| Crystal | Symmetry | System | Theory | Remark | Result |
|---|---|---|---|---|---|
| P ingress at the Si-terminated (011) face of IrSi | - | axes b < a < c, 1.3 P atoms/nm², from its most stable site on the surface to that up to 2.15 Å deep | BEEF-vdW + harmonic transition-state theory on rescaled rev-vdW-DF2 geometries and vibrations | not checked against measurements; a lower route may have been missed; the saddle leads to a state with a displaced host atom | log₁₀(k/s⁻¹) at 200 °C -12.4; log₁₀(k/s⁻¹) at 300 °C -8.1; log₁₀(k/s⁻¹) at 400 °C -5.1 |
| Co(iPr-amd)2 adsorbed on Co/Si-terminated CoSi(100) precovered with 2.6 CH3 per nm² | - | 1.56 nm² cell, iPr-amd: N,N'-diisopropylacetamidinate | RPBE//rev-vdW-DF2 | the same calculation in rev-vdW-DF2 missed its lab check on clean surfaces; a bond is so stretched that an adsorbate may be little more than its pieces; close to its periodic image, so may depend on the cell's size; may be bound too weakly, as this method favours another spin | adsorption energy difference from the bare surface (positive if weaker) 1.54 eV |
| vacant O site near the boundary between a nitrided SiO₂ film and the polar faces of the 4H polytype of SiC | - | 2.1 Å into the amorphous SiO2 from interface 1, the Si face, (0001), of 4H-SiC against nitrided SiO2, total charge 0, reaction: Si-Si + H2O → Si-OH + H-Si | r²SCAN+rVV10 | one path at one site in one model; not checked against measurements | forward energy barrier 0.75 eV; reverse energy barrier 2.60 eV; reaction energy, ΔE -1.86 eV |
| ordered Hf₀.₅Zr₀.₅O₂ | Pc | substitutional Ga impurity at the Hf site next to a vacant O site, polar orthorhombic phase, Hf and Zr in alternate (001) planes, charge 0, spin 1/2, on the O site with 2 Hf and 1 Zr at a mean 2.11 Å, about C1 symmetry, nucleus: Ga with 5 O at 1.99 to 2.27 Å, part of the defect and with the most spin | PBEsol on HSE06 geometries | this charge is never the stable one; the isotropic part lacks core polarization | ⁶⁹Ga isotropic hyperfine coupling 3184 MHz; ⁶⁹Ga anisotropic hyperfine parameter b (A∥ = a + 2b) 40.5 MHz |
| Ta₂C | P3̄m1 | substitutional Fe impurity at the Ta site | RPBE on r²SCAN geometries | - | μ(Fe) 2.20 μ_B |
| beta-Si3N4 | P63/m | interstitial Fe, in its lowest form at each charge | HSE06 | not checked against measurements | relaxation volume ΔV_rel of the 0 charge state 1.3 Å³ |
| MgZnO₂ (Pmc21) with In replacing 12.5% of the Mg atoms, i.e. 2.6×10²¹ In atoms per cm³ | - | ordered alloy, periodic dopants in charge state q = 0, undoped lattice parameters from r2SCAN, w/o SOC | HSE06 on r²SCAN geometries | this method missed its lab check; the mass is rough, as the band is strongly mixed | optical (conductivity) effective mass of electrons 0.605 m_0; unscreened plasma frequency 2.46 eV |
| monoclinic ZrO2 | P21/c | Ge on Zr's site next to Ge on Zr's site, charge 0 | r2SCAN | - | net atomic charge from Bader analysis for one Zr atom 2.8 Å from the center of the defect 2.67 e; net atomic charge from Bader analysis for one O atom 2.9 Å from the center of the defect -1.33 e; net atomic charge from Bader analysis for one O atom 3.0 Å from the center of the defect -1.32 e; net atomic charge from Bader analysis for one O atom 3.4 Å from the center of the defect -1.29 e; net atomic charge from Bader analysis for one O atom 3.7 Å from the center of the defect -1.34 e; 2-atom average of the O net atomic charge (Bader) at 3.8 Å from the defect center -1.31 e |
| amorphous ternary oxide containing gallium and zinc in a mole ratio of 5 to 1 | - | Ga atom (bonded to 4 O at 1.82 to 1.90 Å) (the higher in coupling of 2 such), defect-free quenched configuration #5 | LAK on r²SCAN geometries | such values missed their lab check; a learned potential made the glass | quadrupole interaction constant C_Q of the ⁷¹Ga nucleus 18.1 MHz |
| uncovered GaN (101̄0) crystal face | - | etch step F2(g) → 2 F (each on 1 Ga) (F2 breaking its F-F bond), computational cell spanning 0.99 nm² in the surface plane | r²SCAN+rVV10 | - | vibrational zero-point correction to the product energy with respect to the infinitely separated reactants 0.03 eV |
| C diffusion along the Σ11 (332)[1-10] symmetric tilt grain boundary in bcc Mo | - | - | RPBE | the same calculation in r2SCAN missed its lab check | E_m of interstitial C along [11̄0] 2.03 eV; E_m of interstitial C along [113̄] 1.18 eV |
| ZnGaInO₄ | P2/m | substitutional Tc impurity at the Ga site, Ga and Zn ordered in rows, charge +1, spin 3/2, about Cs symmetry, nucleus: O with 1 Tc at 1.89 Å and 2 Zn at 2.02 Å, 1.89 Å from the atom with the most spin | HSE06 | - | isotropic hyperfine parameter a for ¹⁷O -2.73 MHz; electron–nuclear dipolar coupling constant T for ¹⁷O (A∥ = A_iso + 2T) 5.84 MHz; electric quadrupole interaction constant eQV_zz/h of O-17 -5.37 MHz; EFG asymmetry parameter η 0.53; integrated spin magnetization in the atom's Voronoi volume 0.136 electrons; s-projected spin magnetization within the atom's PAW sphere 0.001 electrons |
| GaAs | - | substitutional Mg impurity at the Ga site next to H in an interstitial position, most stable geometry for each charge state | r2SCAN | - | relaxation volume ΔV_rel of the 0 charge state 16.1 Å³; biaxial strain coefficient of the defect formation energy ((001) plane, tensile positive), lowest value over all orientations, charge state 0 -92 meV/%; max. slope of formation energy vs. (001) biaxial tensile strain across orientational variants of the defect, charge 0 -67 meV/%; dE_f/dε for uniaxial stress ∥ [110] (ε > 0 in tension, q = 0, min. over orientations) -46 meV/%; dE_f/dε for uniaxial stress ∥ [110] (ε > 0 in tension, q = 0, max. over orientations) -20 meV/% |
| BH₃* → BH₂* + H* on Rh(111) precovered with 1.3 hfac nm⁻² | - | 1.57 nm² cell, hfac: hexafluoroacetylacetonate | harmonic transition-state theory on r²SCAN+rVV10//rev-vdW-DF2 | the same calculation in rev-vdW-DF2 missed its lab check on clean surfaces' barriers; any barrier to entering the layer is left out; the slab's lower magnetic state isn't used | log10 of the reactive sticking probability at 300 °C, assuming no blocking by the layer 0.0 |
| near-interface Ge vacancy in a pseudomorphic Si₀.₅Ge₀.₅/Si(001) heterostructure | - | 7.7 Å deep in Si₀.₅Ge₀.₅ from interface 1, site coordinated by 3 Ge and 1 Si | HSE06 | one site in one model; shallow levels aren't counted; a nearby site is lower; a lower state of another sort isn't counted; the defect moves or rebonds away from this site | stable charge state at the VBM of Si₀.₅Ge₀.₅ 0.00 e; equilibrium charge state with E_F at the conduction band edge of Si₀.₅Ge₀.₅ -2 e |
| Ge | - | substitutional Pt, at the measured lattice, charge -1, spin 1/2, about Cs symmetry, nucleus: Ge with 1 Pt at 2.37 Å and 3 Ge at 2.40 to 2.49 Å, 2.37 Å from the atom with the most spin | HSE06 | sensitive to the k-mesh; rough, as it's sensitive to the k-mesh; the isotropic part lacks core polarization | isotropic ⁷³Ge hyperfine constant 9.53 MHz; b(⁷³Ge) (hyperfine tensor with A∥ = a + 2b) 0.50 MHz |
| NiAl3 | Pnma | cementite-type structure, axes c < a < b, in shear on (010) along [001], other stresses relaxed | RPBE | not checked against measurements | engineering shear strain γ_m corresponding to the stress maximum 17.5 % |
| β-Ga₂O₃ | C2/m | substitutional Li impurity at the Ga site next to a substitutional N impurity at the O site, charge +1, spin 1, on the Ga site with 4 O at a mean 1.84 Å and the O site with 3 Ga at a mean 1.91 Å, about C1 symmetry, nucleus: O with 3 Ga at 1.84 to 1.92 Å, 2.61 Å from the atom with the most spin | HSE06 | - | spin-up minus spin-down p occupation in the atom's PAW sphere 0.020 electrons |
| amorphous SiO2 with 4.1 Si-CH3 per nm² | - | C atom (in a molecule with no bond to the surface; bonded to 3 H and N; one of 8 alike) of intact adsorbed Zr(NMe2)4, coverage 0.69 per nm² | PBEsol ΔSCF on r²SCAN+rVV10 geometries | not checked against measurements; one small patch, and a learned potential made the glass | core-electron binding-energy shift, C 1s, relative to C bonded to 3 H and N in Zr(NMe2)4 gas, averaged over 8 such sites -0.75 eV |
| clean Ru(0001) | - | band of the rock of CH3 bonded to N (the 2nd highest in wavenumber of 3 such; one mode per cell) at the reacting site before the step NMe2* → MeN=CH2* + H* (earlier: NMe2 is adsorbed alone), cell covering 1.0 square nanometres | PBEsol | not checked against measurements | IR intensity per cell from the dynamic dipole normal to the surface 0.0 km/mol |
| α-Al₂O₃ | R3̄c | substitutional Hf impurity at the Al site next to an O self-interstitial, charge 0, spin 1/2, about C1 symmetry, nucleus: Hf with 7 O at 2.00 to 2.21 Å, part of the defect, 3.8 Å from the atom with the most spin | HSE06 | this charge is never the stable one; the isotropic part lacks core polarization | smallest-magnitude principal value of the ¹⁷⁷Hf hyperfine tensor 18.3 MHz; principal component of A(¹⁷⁷Hf) with the second-largest magnitude 19.4 MHz; largest-magnitude principal value of the ¹⁷⁷Hf hyperfine tensor 30.8 MHz |
| SiH₂I₂(a) → SiH₂I(a) + I(a) on Ti₅Si₃(0001)-Si/Ti | - | - | rev-vdW-DF2 | this method missed its lab check; the program warned about an electronic state; it probably has a faster way to split | TS energy vs. gas-phase reactant -2.86 eV |
| amorphous Ga-Zn oxide (Ga:Zn = 1:1) | - | Ga atom (bonded to 5 O at 1.83 to 2.22 Å), defect-free, quenched sample 7 | r²SCAN with semicore states | such values missed their lab check; a learned potential made the glass | quadrupole interaction constant C_Q of the ⁷¹Ga nucleus 24.6 MHz |
| rhombohedral BaTiO3 | R3m | Cd on Ba's site | HSE06 | - | d_NN(Cd–O) at q = +4 2.28 Å; off-center displacement of Cd (charge state +4) 0.69 Å; d_NN(Cd–O) at q = +2 2.30 Å; off-center displacement of Cd (charge state +2) 0.52 Å; d_NN(Cd–O) at q = 0 2.31 Å; off-center displacement of Cd (charge state 0) 0.57 Å |